DFT results

| compound | system | functional | remark | nearest molecule-to-surface Mo-Mo distance [Å] | shortest C–Mo distance between the molecule and the surface (C in the molecule, Mo in the surface) [Å] | maximum relative elongation of the molecule's Mo–C bonds on adsorption [%] | total Bader charge of the adsorbed molecule [e] |
|---|---|---|---|---|---|---|---|
| bare Mo(110) | Mo(C6H6)2 adsorbed, 1.12 nm² cell | r2SCAN+rVV10 | crowded by its periodic images; the adsorbed molecule has a nearly broken bond | 2.44 | 2.16 | 128 | -2.13 |